Computed values

monoclinic Fe-Pt-Pd-Ni compound Fe2PtPd4Ni5 in Pm, no. 6, +1.5% isotropic strain within the (001) plane; EAM (force field); elastic strain energy 4.210 meV atom⁻¹; average in-plane stress (tensile positive) 3.503 GPa
monoclinic Ta-W compound TaW7 in C2/m, no. 12, under uniaxial strain of +0.8% in the [100] direction; HSE; near-Fermi-level density of states (DOS, window half-width ≈ 0.2 eV) 0.275 states/eV per atom; elastic strain energy 1.156 meV atom⁻¹; uniaxial stress σ (positive in tension) 2.465 GPa
CrTa2CN2 in I4/mmm; HSE; computed band-gap energy 0.00 eV
tetragonal Sr-Ca-Cd compound Sr4CaCd in P4/mmm, no. 123; GGA-PBEsol; formation enthalpy -0.10 eV per atom
orthorhombic Ba4SbTe2I in Fmmm, no. 69; r²SCAN; average volume per atom 44.7 Å^3/atom
tetragonal lutetium copper oxide Lu2CuO4 in I4/mmm, no. 139; HSE (remark: doubtful: it includes the strain energy of another functional's geometry); formation enthalpy -2.68 eV per atom
Hf3TiFe8 in R3m, -1.5% biaxial strain in the (10-10) plane; GGA-PBEsol (remark: doubtful); near-Fermi-level density of states (DOS, window half-width ≈ 0.4 eV) 0.991 states/eV per atom; spin polarization P close to the Fermi level -11.73 %; max. atomic spin moment ms 1.708 μ_B; elastic strain energy 6.452 meV atom⁻¹; average in-plane stress (tensile positive) -5.150 GPa
orthorhombic Cu-Pd-Ni-Al compound CuPdNi2Al2 in Amm2, no. 38; r²SCAN; formation enthalpy -0.44 eV per atom